Calculated properties

r2SCAN gives intermetallic Na$_{4}$Pt$_{4}$Cu$_{3}$Ag (No. 12) a shear modulus μ of 43 GPa and a tensile modulus of 112 GPa.